formula	space group	case	method	remark	result
Co2RuSn	Fm-3m	-	r2SCAN+SOC	-	electronic DOS in a window of about ±0.2 eV centered on the Fermi energy 0.595 states/eV per atom; maximum local spin moment 1.730 Bohr magnetons; magnitude of the largest atomic orbital magnetic moment 0.081 Bohr magnetons
Ge5 S2 Se2 Te1	R3m, #160	-	r2SCAN	-	lowest Γ-point phonon frequency excluding acoustic modes (imaginary reported as negative) 36.33 cm⁻¹
Ti2Cr	Cmcm	-1.2% uniaxial strain along [010]	PBEsol	-	electronic DOS in a window of about ±0.2 eV centered on the Fermi energy 1.361 states/eV per atom; E_strain 0.589 meV atom⁻¹; uniaxial stress σ (positive in tension) -1.465 GPa
Si1 Te2	I4̄2d, #122	uniaxial strain ∥ [001]: +0.8%	r2SCAN	-	average Poisson strain -0.393 %
Ag1 In3 P2 Se2	P4̄m2, #115	-	PBEsol	-	heat of formation -0.3 eV atom⁻¹
Ga2 Ge1 Mg1 N4	I4̄2m, #121	-	PET-OMAD-S (machine-learned potential)	-	modulus of rigidity (Hill average) 86.54 GPa; VRH-averaged elastic modulus E 221.2 GPa; elastic tensor component C11 243.6 GPa; elastic tensor component C12 120.8 GPa; elastic tensor component C13 137.7 GPa; elastic tensor component C33 217.5 GPa
Bi1 H1 S2	C2/m, #12	-	LDA	-	average volume per atom 22 Å³/atom
Ag2 Bi1 Ga1 Se4	I4̄, #82	-	LDA	without LO-TO splitting	highest Γ-point phonon frequency 237 cm⁻¹
O3 Sn1 Zn1	Amm2, #38	-	MACE-MPA-0 (machine-learned potential)	-	lowest Γ-point phonon frequency excluding acoustic modes (imaginary reported as negative) 40.93 cm⁻¹
H1 In1 Se2	R3m, #160	-	PBEsol	-	average volume per atom 23 Å³/atom
PtS2O8	C2/m	-	DD-r2SCANH	-	theoretical E_g 5.3 eV
WTiSi2C4	P3m1	-	PBEsol	-	lowest Γ-point phonon frequency excluding acoustic modes (imaginary reported as negative) 57.55 cm⁻¹
Ru1 Si1	Immm, #71	-	HISS	-	lowest Γ-point phonon frequency excluding acoustic modes (imaginary reported as negative) 202.4 cm⁻¹
CsNaMoCl6	P312	+1.2% biaxial strain in the (0001) plane	r2SCAN	without LO-TO splitting	highest Γ-point phonon frequency 324 cm⁻¹
TiMoS3Te	P3m1	-	revTPSS	doubtful: it includes the strain energy of another functional's geometry	heat of formation -0.9 eV atom⁻¹
Ba1 Cs2 H4	I4/mmm, #139	-	HSE06	-	theoretical lowest direct bandgap 3.438 eV